First-principles data

When ZrBaO₂Se (No. 123) (under an applied pressure of 2.5 GPa) is calculated with DFT-PBEsol, the minimum optical phonon frequency ω_min at the Γ point (imaginary modes negative) is -125.4 cm-1.
When SiGe (P3m1) (at 1 GPa) is calculated with DFT-PBEsol, the minimum optical phonon frequency ω_min at the Γ point (imaginary modes negative) is 53.02 cm-1.
We ran DFT-PBE on Sn2SSe (P4/mmm) (-0.8% uniaxial strain along [100]) and found that its minimum optical phonon frequency ω_min at the Γ point (imaginary modes negative) is -96.34 cm-1.
We ran DFT (LDA) on alpha-AlLiO₂ (+1% (112̄0) biaxial strain, out-of-plane dimension fixed) and found that its minimum optical phonon frequency ω_min at the Γ point (imaginary modes negative) is 242.2 cm-1, its mean clamped-ion dielectric constant is 3.087 and its static refractive index n(0) averaged over directions is 1.757. In experiments on unstrained AlLiO2 (phase not stated), the refractive index is 1.624 (at 589 nm, in the basal plane).
We ran GFN1-xTB (tight binding) on ZrWS2 (Pmm2) (remark: doubtful: it relaxed to a cell whose proportions differ from the given one's by over 8%) and found that its minimum optical phonon frequency ω_min at the Γ point (imaginary modes negative) is 50.84 cm-1.
We ran SevenNet-0 (machine-learned potential) on InAgO (F-43m) (on the lattice of NaAgO) and found that its minimum optical phonon frequency ω_min at the Γ point (imaginary modes negative) is 153.7 cm-1.
When GaIn₃PSb₃ (No. 25) (under biaxial strain of +2.25% in the (001) plane) is calculated with DFT-PBEsol, the minimum optical phonon frequency ω_min at the Γ point (imaginary modes negative) is 35.57 cm-1.
We ran SevenNet-0 (machine-learned potential) on AlSc₃O₆ (No. 8) and found that its minimum optical phonon frequency ω_min at the Γ point (imaginary modes negative) is 21.42 cm-1.
We ran rev-vdW-DF2 on LiSbO₂ (No. 99) (+1.6% axial strain along [110] at fixed cross-section) and found that its minimum optical phonon frequency ω_min at the Γ point (imaginary modes negative) is 236.9 cm-1.
When Sc₃BSn (No. 221) (+2% axial strain along [111] at fixed cross-section) is calculated with DFT-PBEsol, the minimum optical phonon frequency ω_min at the Γ point (imaginary modes negative) is 116.1 cm-1.
We ran MACE-MPA-0 (machine-learned potential) on W₂Nb (No. 69) and found that its minimum optical phonon frequency ω_min at the Γ point (imaginary modes negative) is 116.6 cm-1.
We ran PET-MAD-S 1.6 (machine-learned potential) on xenotime YPO₄ (No. 141) (strained +4.5% in shear between [100] and [001]) and found that its minimum optical phonon frequency ω_min at the Γ point (imaginary modes negative) is 107.6 cm-1.
We ran DFT-PBEsol on zinc-blende GaN (F-43m) (+1% biaxial strain in the (001) plane) and found that its minimum optical phonon frequency ω_min at the Γ point (imaginary modes negative) is 525.6 cm-1 and its mean clamped-ion dielectric constant is 6.071. As measured, unstrained GaN (zinc blende, F-43m) has an electronic permittivity of 5.35 (single crystal, 300 K).
When AlCu (No. 187) (uniaxially strained by -0.75% along [0001]) is calculated with DFT-PBE, the minimum optical phonon frequency ω_min at the Γ point (imaginary modes negative) is 175.2 cm-1.
When CuPtOSe (No. 160) is calculated with PET-OMat-S (machine-learned potential), the minimum optical phonon frequency ω_min at the Γ point (imaginary modes negative) is 114.2 cm-1.
When AlGaPSb (No. 25) (under biaxial strain of +2% in the (010) plane) is calculated with PET-OMat-S+D3(BJ) (machine-learned potential), the minimum optical phonon frequency ω_min at the Γ point (imaginary modes negative) is 75.10 cm-1.